Computed values

According to DFT-r2SCAN, Fe<sub>3</sub>Ga (I4/mmm) has a net magnetic moment of 1.89 μB/atom.
According to DFT-r2SCAN, Pd<sub>2</sub>AuBi<sub>2</sub> (C2/m) has a plasma frequency of 4.65 eV, a rms Fermi velocity of 6.31 ×10⁵ m/s, a resistivity times mean free path of 15.2 ×10⁻¹⁶ Ω m², a lowest plasma frequency of 4.47 eV, a highest plasma frequency of 4.98 eV and a resistivity times mean free path along best axis of 13.1 ×10⁻¹⁶ Ω m².
According to r²SCAN+rVV10, Al<sub>2</sub>Si<sub>2</sub>O<sub>5</sub>(OH)<sub>4</sub> (Cc) has an elastic constant (C44) of 7.2 GPa, an elastic constant (C55) of 4.6 GPa, an elastic constant (C66) of 67.5 GPa, an elastic constant (C15) of 6.2 GPa, an elastic constant (C25) of 4.3 GPa and an elastic constant (C35) of 3.2 GPa.
At the DFT-r2SCAN level, CoPt2Zn (P4/mmm) shows a quadrupole coupling size (Zn) of 6.44 MHz and a highest NQR line (Zn) of 1.93 MHz.
According to DFT-r2SCAN, Rb<sub>2</sub>K<sub>3</sub>IrO<sub>6</sub> (C2/m) has an elastic constant (C44) of 9.9 GPa, an elastic constant (C55) of 27.4 GPa, an elastic constant (C66) of 18.5 GPa, an elastic constant (C15) of 9.0 GPa, an elastic constant (C25) of -3.8 GPa and an elastic constant (C35) of -2.3 GPa.
According to DFT-r2SCAN, La<sub>4</sub>Ga<sub>2</sub>P (C2/m) has an electrons per atom (filled shells, Ga 4p) of 2.2, a band centre from the Fermi level (filled shells, Ga 4p) of -1.13 eV, an electrons per atom (filled shells, P 3p) of 3.7 and a band centre from the Fermi level (filled shells, P 3p) of -2.65 eV.
According to r²SCAN+rVV10, Rb5InBr6 (C2/m) has an electron density of states mass of 1.0 m_e, an effective density of conduction states at 300 K of 2.7e+19 per cm³, a distance to the next conduction band of 0.40 eV, a hole mass of 6.6 m_e, a hole density of states mass of 8.6 m_e and an effective density of valence states at 300 K of 6.3e+20 per cm³.
At the DFT-r2SCAN level, La3Co7C2 (R-3m) shows a plasma frequency of 1.38 eV, a rms Fermi velocity of 1.72 ×10⁵ m/s, a resistivity times mean free path of 49.3 ×10⁻¹⁶ Ω m², a lowest plasma frequency of 0.88 eV, a highest plasma frequency of 1.58 eV and a resistivity times mean free path along best axis of 39.0 ×10⁻¹⁶ Ω m².